Computed values

At the rev-vdW-DF2 level, Ir(CH2CHCH2)(CO)3* → Ir(CH2CHCH2)(CO)2* + CO* on NH/Ir(211) (NH precoverage = 7.7 nm⁻²) (1.82 nm² cell) shows a d(Ir–C) at the transition state for the bond being cleaved of 2.33 Å, a modulus of the imaginary harmonic frequency of the transition structure on a rigid slab of 96 1/cm, a Bader charge on the adsorbate in the transition state (net) of -0.67 e and a zero-point energy correction to the forward activation energy of -0.01 eV.